Simulation summary

Ni2GaO2(BO3) [Pbam] by DFT-HSE06 → formation energy -1.95 eV/atom